Task: estimate the r²SCAN+rVV10 result for Tl₂USe₂S₂ [Immm, #71].
Answer: nearest neighbours (U–S) 2.60 Å, nearest neighbours (U–Se) 2.63 Å and nearest neighbours (Tl–Se) 3.05 Å

Q: What does r²SCAN+U+rVV10 give for V3OF11 [P21]?
A: The other spins edge below the valence band top is 0.26 eV and the other spins edge above the conduction band bottom is 0.09 eV.

Task: estimate the hybrid DFT (HSE06) result for KGdGeS₄ [P2₁, #4].
Answer: computed band gap 3.42 eV

Task: estimate the DFT (r2SCAN) result for Rb₂Mg₃F₈ [C2/m, #12].
Answer: mean Bader charge (Rb) 0.91 e, mean Bader charge (Mg) 1.79 e and mean Bader charge (F) -0.90 e

Q: What does r²SCAN+U give for double perovskite Mn₂FeSbO₆?
A: The field gradient Vzz (Mn) is -4.15 ×10²¹ V/m², the field gradient's asymmetry (Mn) is 0.25, the quadrupole coupling size (Mn) is 33.1 MHz, the highest NQR line (Mn) is 9.83 MHz, the field gradient Vzz (Fe) is 3.60 ×10²¹ V/m² and the field gradient's asymmetry (Fe) is 0.35.

Q: What does r²SCAN+rVV10 give for CuC₄N₁₀H₁₀Br₂ [P1̄, #2]?
A: The electron density of states mass is 9.5 m_e, the effective density of conduction states at 300 K is 7.4e+20 per cm³, the distance to the next conduction band of its spin is 2.03 eV, the distance to the conduction bottom of the other spin is 2.08 eV, the hole mass is 9.8 m_e and the hole density of states mass is 8.9 m_e.

Q: What does DFT (r2SCAN) give for La₂MgGa₃Al₄ [P4̄m2, #115]?
A: The colour CIELAB (L*) is 80, the colour CIELAB (a*) is 0.00, the colour CIELAB (b*) is -2 and the colour CIELAB (C*) is 2.

Q: What does r²SCAN+U give for Li₄NiTaO₆ [C2, #5]?
A: The mean spins with what they induce (Ni) is 1 μB.

Task: estimate the r²SCAN+rVV10 result for K₃Mg₂Cl₆F [I4/mmm, #139].
Answer: field gradient Vzz (Mg) -1.82 ×10²¹ V/m², field gradient's asymmetry (Mg) 0.00, quadrupole coupling size (Mg) 8.78 MHz, highest NQR line (Mg) 2.63 MHz, field gradient Vzz (F) 6.21 ×10²¹ V/m² and field gradient's asymmetry (F) 0.00

Task: estimate the r²SCAN+U result for Rb2MnF5 [P4/mmm].
Answer: hole mass (along c) 1.0 m_e

Task: estimate the DFT (r2SCAN) result for La₂Mg₂Co [P4/mmm, #123].
Answer: mean Bader basin volume (La) 28.7 Å³, mean Bader basin volume (Mg) 25.2 Å³ and mean Bader basin volume (Co) 32.9 Å³

Task: estimate the r²SCAN shifted to the HSE06 gap result for RbPuF₆ [R3̄, #148].
Answer: refractive index at long wavelengths 1.56, electronic permittivity 2.44, refractive index at 589 nm 1.58, birefringence at long wavelengths 0.030, birefringence at 589 nm 0.032 and Abbe number 50